DFT results

| Compound | Space group | Case | Functional | Remark | Surface energy σ [J/m^2] |
|---|---|---|---|---|---|
| Hf1 N4 Ti1 Zr2(010) | C2/m | 4.7 Å slab | AM05 | doubtful: it includes the strain energy of another functional's geometry | 3.1 |
| Zr6CO2 | P-31m | (10-10) surface, 9.7 Å film | SevenNet-0 (machine-learned potential) | - | 0.9 |